Simulation summary

## amorphous InGaZnO4 of low density (5.53 g/cm³), O atom (bonded to 1 In and 2 Ga at 1.82 to 2.21 Å), defect-free, quenched sample 7
r2SCAN with semicore states results
remark: such values missed their lab check; a learned potential made the glass
C_Q(¹⁷O): 5.51 MHz

## gas-phase reaction Sn(NEt2)4 → SnH(NEt2)3 + EtN=CHMe
transition-state theory on r2SCAN-D4//PBE0-D3(BJ) results
remark: not checked against measurements
base-10 logarithm of the high-pressure limiting rate constant (in s⁻¹) at 200 °C: -7.6
base-10 logarithm of the high-pressure limiting rate constant (in s⁻¹) at 300 °C: -3.9
base-10 logarithm of the high-pressure limiting rate constant (in s⁻¹) at 400 °C: -1.4

## Pt_2/h-BN monolayer, no reaction with the surface
HSE06+D3(BJ)//r2SCAN+rVV10 results
remark: the same calculation in r2SCAN+rVV10 missed its lab check
energy of the heaped or upright form less the flat-lying form: -0.21 eV

## OH-for-Se substitution in a suspended 2H-MoSe$_{2}$ monolayer
r2SCAN+rVV10 results
remark: such values missed their lab check
charge-state transition level (+1/0) referenced to the VBM: 1.10 eV
charge-state transition level (+1/0) under the CBM: 0.47 eV
(+1/0) charge transition level relative to the vacuum level: -4.48 eV

## Ir substituting for Zr in amorphous Zr$_{41}$Si$_{11}$N$_{48}$, averaged over the different sites
DFT-r2SCAN results
remark: not checked against measurements; a learned potential made the glass
substitutional defect formation energy (bulk Ir and bulk Zr reservoirs): 4.08 eV

## w-Al$_{0.75}$Sc$_{0.25}$N:Y with Y at 16.7% of cation sites, film orientation (0001), +1% biaxial strain, Al$_{28}$Sc$_{12}$Y$_{8}$N$_{48}$ simulation cell, one quasi-random structure
r2SCAN+rVV10 results
remark: not checked against measurements
lattice parameter a: 3.385 angstrom
cell length c: 4.991 angstrom

## Cl at the hcp Ru Σ7 (21$\bar{3}$0)[0001] symmetric tilt GB, one solute per 0.61 nm² of boundary area
RPBE results
remark: the same calculation in r2SCAN missed its lab check
E$_{seg}$ at the most favorable segregation site, relative to a substitutional site in bulk Ru (negative if bound): -1.91 eV

## unimolecular decomposition of VOF$_{2}$(g) to VOF(g) and F(g)
CCSD(T)//ωB97X-D3(BJ) results
remark: not checked against measurements; some of this molecule's thresholds have a large triples correction
bond dissociation energy (BDE) at 0 K: 5.83 eV

## MoO(OH)* fragmentation step giving MoO* + OH* on an Mo(110) slab
optB88-vdW//rev-vdW-DF2 results
remark: the same calculation in rev-vdW-DF2 missed its lab check
intrinsic activation energy of the surface step, from the adsorbed reactant: 0.49 eV

## the aqueous equilibrium [Fe(H2O)6]³⁺ + NH3 ⇌ [Fe(NH3)(H2O)5]³⁺ + H2O
ωB97M-V/SMD//B3LYP-D4 with no outer waters results
remark: this method missed its lab check; the method's mean absolute error on like measurements is 8.1 log units
common logarithm of the equilibrium binding constant at 25 °C: 7.2
standard Gibbs free energy of reaction at 25 °C: -41.0 kJ mol⁻¹

## amorphous In-Ga-Zn oxide (In:Ga:Zn = 5:1:6), In atom (neighbours O at 2.05, 2.06, 2.07 and 2.10 Å; nearest metal Ga at 3.16 Å; 2.16 Å from the defect) at an O vacancy (charge +1; the missing O was bonded to 2 In and 2 Zn; nearest metals In at 2.0 Å, Zn at 2.1 Å, In at 2.2 Å, Zn at 2.6 Å and Ga at 3.6 Å)
LAK on r2SCAN geometries results
remark: not checked against measurements; a learned potential made the glass; the isotropic part lacks core polarization; this form is never the stable one in HSE06
¹¹⁵In isotropic hyperfine coupling constant: 195 MHz
smallest-magnitude eigenvalue of the In-115 hyperfine matrix: 185 MHz
¹¹⁵In hyperfine coupling tensor principal component (intermediate in magnitude): 186 MHz
¹¹⁵In HFCC (largest-magnitude principal component): 213 MHz

## MoF$_{6}$ + AlI$_{3}$ → MoF$_{5}$I + AlFI$_{2}$ (gas-phase ligand exchange)
PW6B95-D3(BJ)//ωB97X-D3(BJ) (ωB97X-V for some structures) results
remark: not checked against measurements
TS enthalpy at 298 K relative to separated reactants (singlet pathway, step 2 of 2): -14.3 kJ mol⁻¹

## amorphous SiO$_{2}$ with 4.1 OH groups/nm², C atom (in a molecule with no bond to the surface; bonded to 2 H, N and C; one of 3 alike) of intact adsorbed NEt3, surface coverage 0.69 nm⁻²
HSE06 ΔSCF on r2SCAN+rVV10 geometries results
remark: not checked against measurements; one small patch, and a learned potential made the glass; the surface is metastable, as it has a lower form; at best metastable, as a reacted form is lower
core-level C 1s binding-energy shift (relative to C bonded to 2 H, N and C in gaseous NEt3): 0.24 eV

## H$_{3}$O⁺-assisted cleavage of the Si–O bond by HF in water for the Si(OH)$_{3}$-OSi(OH)$_{3}$ cluster model of SiO$_{2}$, 3 extra explicit H2O, [preassociated etchant] = 1 M, associative mechanism
LC-ωPBE-D3(BJ)/SMD//B3LYP-D4 results
remark: this method missed its lab check
relative Gibbs energy of the pre-reactive complex (25 °C, separated reactants as zero): 17.9 kJ mol⁻¹
first transition-state Gibbs energy referenced to infinitely separated reactants (silicon–fluorine bond formation and 2 hydrogen transfers, 25 °C): 63.3 kJ mol⁻¹
relative Gibbs energy of intermediate 1 (adduct, 25 °C, separated reactants = 0): 18.8 kJ mol⁻¹
ΔG‡ of TS2 (2 H transfers) measured from the separated reactants at 25 °C: 42.0 kJ mol⁻¹
G$_{rel}$ of intermediate 2 (adduct, 25 °C, reference: reactants at infinite separation): 33.4 kJ mol⁻¹
Gibbs energy ΔG of transition state 3 (hydrogen transfer step) with respect to infinitely separated reactants at 25 °C: 39.2 kJ mol⁻¹

## EI fragmentation MoCl(CO) + e⁻ → [CO]⁺ + MoCl + 2e⁻ (gas phase)
ωB97M-V//ωB97X-D3(BJ) results
remark: not checked against measurements
0 K thermochemical threshold energy: 15.55 eV

## NH on Se's site in free-standing monolayer InSe
r2SCAN+rVV10 results
favoured charge state q for E$_{F}$ in the middle of the gap: 0.00 e

## gas-phase reaction V(OtBu)4 → V(OH)(OtBu)3 + Me2C=CH2
transition-state theory on r2SCAN-D4//ωB97M-V results
remark: not checked against measurements
base-10 logarithm of the high-pressure limiting rate constant (in s⁻¹) at 200 °C: -6.8
base-10 logarithm of the high-pressure limiting rate constant (in s⁻¹) at 300 °C: -3.0
base-10 logarithm of the high-pressure limiting rate constant (in s⁻¹) at 400 °C: -0.4

## aqueous Si–N cleavage of the Si(NH$_{2}$)$_{3}$-NH$_{2}$ cluster model of SiN_x with water as the reactant and NH$_{3}$ as the promoter, 3 additional explicit water molecules, 1 M etchant, associative mechanism
r2SCAN-D4/SMD//B3LYP-D4 results
remark: this method missed its lab check; ωB97M-V's Si-N barriers are far below those from measured etch rates
ΔG‡ at 25 °C (maximum rise in G from the reactants or any prior minimum): 51.9 kJ mol⁻¹
base-10 logarithm of the per-bond Eyring rate in s⁻¹ at 25 °C and an etchant concentration of 1 mol L⁻¹: 3.7

## the gas-phase dissociative ionization e⁻ + Sb(OMe) → Sb + OCH3⁺ (rearranged) + 2 e⁻
r2SCAN-D4//ωB97X-D3(BJ) results
remark: not checked against measurements
0 K thermochemical threshold energy: 9.83 eV

## an adlayer of CH3C on Al-terminated Al3Ta(110), 1.4 nm² cell
rev-vdW-DF2 results
remark: not checked against measurements; the surface itself rearranges; at best metastable in rev-vdW-DF2
mean energy of formation per adsorbate from CH$_{4}$(g) and H$_{2}$(g) at 10.0 per nm²: 2.67 eV

## orthorhombic GeAsSe in Pnna, orthorhombic, Ni$_{\mathrm{i}}$
DFT-HSE06 results
remark: a lower state may be missing; this method missed its lab check on levels
zero-phonon line for hole capture in charge state 0: 1.49 eV
lattice relaxation energy for hole capture by the 0 charge state: 1.04 eV

## bixbyite In2O3 in Ia-3, vacancy of In next to a vacancy of O, charge 0, spin 1/2, on the In site with 6 O at a mean 2.19 Å, about C1 symmetry, nucleus: In with 6 O at 2.11 to 2.22 Å, 4.66 Å from the atom with the most spin
PBEsol on HSE06 geometries results
remark: this charge is never the stable one; the isotropic part lacks core polarization
indium-115 isotropic HFC constant: -27.0 MHz
axial component of the ¹¹⁵In hyperfine tensor, (A∥ − a$_{iso}$)/2: 1.47 MHz

## Si(001)-(2×1)-H surface, reaction Si3H8(g) + H* → SiH3* + Si2H6(g) (exchange with a surface group; the molecule's Si atom gives one of its own H atoms to the leaving group, and takes the surface's) at a surface Ge atom next to Si, lateral cell area of 2.36 nm²
transition-state theory on ωB97M-V//r2SCAN+rVV10 with a CCSD(T) cluster correction results
remark: not checked against measurements
log10 of the reaction rate per free site in s⁻¹ from the gas at 1 Torr and 400 °C: -9.4
log10 of the reaction rate per free site in s⁻¹ from the gas at 1 Torr and 600 °C: -7.0
log10 of the reaction rate per free site in s⁻¹ from the gas at 1 Torr and 800 °C: -5.4
log10 of the reaction rate per free site in s⁻¹ from the gas at 1 Torr and 1000 °C: -4.3
log10 k$_{ads}$→TS (k in s⁻¹) at 400 °C: -1.5
log10 k$_{ads}$→TS (k in s⁻¹) at 600 °C: 1.7

## amorphous indium gallium zinc oxide with an atomic ratio of In:Ga:Zn = 1:3:6, Zn atom (bonded to 3 O; to 4 O without the defect; 1.87 Å from the defect) at an O vacancy (charge 0; the missing O was bonded to 1 In, 1 Ga and 2 Zn; nearest metals Ga at 1.7 Å, Zn at 1.7 Å, Zn at 1.9 Å, In at 2.8 Å and Ga at 3.5 Å)
DFT-r2SCAN results
remark: not checked against measurements; a learned potential made the glass; with the core hole its sign may differ
initial-state Zn 1s core-level binding energy shift relative to the Zn average in the defect-free film: 0.42 eV
initial-state ΔBE(Zn 1s) vs. the same atom without the defect: 0.80 eV